First-principles data

BaGa₄ (I4/mmm, No. 139), point defect Pb_Ga (4-fold site), 1 of 20 replaced | mBEEF | near-Fermi-level density of states (DOS, window half-width ≈ 0.4 eV): 0.270 states/eV per atom
LaY14Zr (P4/mmm), neutral La-on-Y antisite (site 3 of 5), 32-atom cell | HSE06 | near-Fermi-level density of states (DOS, window half-width ≈ 0.4 eV): 1.333 states/eV per atom
Nb₃MnS₆ (P6₃22, No. 182) | OFR2 | near-Fermi-level density of states (DOS, window half-width ≈ 0.4 eV): 0.366 states/eV per atom | spin polarisation in the vicinity of the Fermi level: 49.72 % | largest single-site spin moment (m_max): 4.070 Bohr magnetons
SrY₂Sn₉ (P4/mmm, No. 123) | LDA | near-Fermi-level density of states (DOS, window half-width ≈ 0.4 eV): 0.478 states/eV per atom